Simulation summary

K₆O₂IBr (P4/mmm) | r²SCAN+rVV10 | E_form: -1.48 eV/atom